Calculated properties

O vacancy near the interface between monoclinic HfO$_2$(001) and amorphous SiO$_2$, HfO$_2$ on top, 0.8 Å from interface 2 in m-HfO$_2$ by TASK (remark: one site in one model; a lower state of another sort isn't counted; the same calculation in HSE06 missed its lab check) => +2/+1 transition energy with respect to the valence-band top of monoclinic HfO$_2$ 3.20 eV